DFT results

With DFT-LDA, we obtain for an isolated sheet of monoclinic ZrVSe2Te2 (#6) (1-layer) a density of states within about 0.2 eV of the Fermi level of 0.596 states/eV per atom, a spin polarisation near the Fermi level of 67.41 % and a largest spin moment on one atom of 1.629 μB.
Calculations on a (100) slab of orthorhombic KHg2 intermetallic (#74) (film thickness 7.6 Å) with r2SCAN meta-GGA yield a density of states within about 0.2 eV of the Fermi level of 0.433 states/eV per atom.
With r2SCAN meta-GGA, we obtain for tin at the lithium position (Sn(Li)) (site 1 of 2) in orthorhombic Li3Mg3Ag2 intermetallic (#38) (substitution level 1/12) (remark: doubtful: it includes the strain energy of another functional's geometry) a substitution energy of -0.4 eV.
With HSEsol, we obtain for an isolated sheet of ScSb3Te6 an electron affinity of 4.4 eV.
Calculations on monoclinic PdAs2 (palladium arsenide) (#15) with r2SCAN meta-GGA (remark: doubtful: it includes the strain energy of another functional's geometry) yield a formation energy of -0.3 eV/atom.
With DFT (PBEsol), we obtain for the rhombohedral Ti2CN (11-20) surface (#166) (film thickness 7.5 Å) a density of states within about 0.2 eV of the Fermi level of 0.337 states/eV per atom.
With DFT (PBEsol), we obtain for the rhombohedral ordered Mg0.25Cd0.75Te (11-20) surface (#160) (film thickness 6.9 Å) a surface energy of 0.3 J/m2.
As measured, Ni (Fm-3m) has a mean surface energy of 1.9 J/m². With DFT-LDA, we obtain for the Ni (111) surface (film thickness 17.8 Å) a surface energy of 2.5 J/m2.
With AM05, we obtain for monoclinic TiPdSi2 (titanium palladium silicide) (#11) (remark: doubtful: it includes the strain energy of another functional's geometry) a formation energy of -0.6 eV/atom.
With revPBE+D3(BJ), we obtain for beta-Ge3N4 (#176) a calculated band gap of 2.2 eV.
Calculations on orthorhombic Hf2V2TiN5 (hafnium vanadium titanium nitride) (#71) with DFT (PBE) yield a density of states within about 0.4 eV of the Fermi level of 0.596 states/eV per atom.
Calculations on the trigonal AgBiAsI (11-20) surface (#156) (film thickness 6.4 Å) with PET-OMat-S (machine-learned potential) yield a surface energy of 0.3 J/m2.